First-principles data

## F-exchanged hydroxylated monoclinic HfO2(-111) slab with 2.3 terminal and 2.3 bridging OH nm⁻² and 4.6 F nm⁻² in place of OH, recoil ejection of Hf from the surface, kick along the outward normal to the Hf atom, which has 5 Hf-O and 2 Hf-F bonds to the surface and lies 1.19 Å below the highest atom, 1.31 nm² cell at 0 K, one trajectory after a recoil of 22.85 eV, the departing fragment being the kicked atoms with any ligands that hung on them, less any that have broken away
r²SCAN molecular dynamics results
sum of the atomic-sphere magnetic moments of the departing fragment at 10.35 fs: 0.00 Bohr magnetons
sum of the atomic-sphere magnetic moments of the departing fragment at 22.14 fs: 0.00 Bohr magnetons
sum of the atomic-sphere magnetic moments of the departing fragment at 35.44 fs: 0.00 Bohr magnetons
sum of the atomic-sphere magnetic moments of the departing fragment at 48.32 fs: 0.00 Bohr magnetons
sum of the atomic-sphere magnetic moments of the departing fragment at 67.9 fs: 0.00 Bohr magnetons
sum of the atomic-sphere magnetic moments of the departing fragment at 95.57 fs: 0.00 Bohr magnetons